| crystal | symmetry | method | result |
|---|---|---|---|
| Pb8Te | I4/mmm | DFT-r2SCAN | ε″ (interband, 0.5 eV) 161; ε″ (interband, 0.75 eV) 76; ε″ (interband, 1 eV) 53; ε″ (interband, 1.25 eV) 31; ε″ (interband, 1.5 eV) 24; ε″ (interband, 2 eV) 24 |
| RuRhPt2 | P4mm | DFT-r2SCAN | ε″ (interband, 3 eV) 16; ε″ (interband, 5 eV) 4.4 |
| LaRuGa | C2/m | DFT-r2SCAN | ε″ (interband, 3 eV) 13; ε″ (interband, 5 eV) 9.0 |
| Ca3Ni2As4 | C2/m | DFT-r2SCAN | ε″ (interband, 3 eV) 9.1; ε″ (interband, 5 eV) 7.6 |
| Ba2PdIn3 | Cm | DFT-r2SCAN | ε″ (interband, 0.5 eV) 47; ε″ (interband, 0.75 eV) 54; ε″ (interband, 1 eV) 36; ε″ (interband, 1.25 eV) 30; ε″ (interband, 1.5 eV) 21; ε″ (interband, 2 eV) 15 |
| HoRuB4 | Pbam | DFT-r2SCAN | ε″ (interband, 3 eV) 14; ε″ (interband, 5 eV) 10 |
| Sr2GeSi2 | C2/m | DFT-r2SCAN | ε″ (interband, 3 eV) 13; ε″ (interband, 5 eV) 6.7 |
| LiCu2Se2 | P-3m1 | DFT-r2SCAN | ε″ (interband, 3 eV) 1.1; ε″ (interband, 5 eV) 6.0 |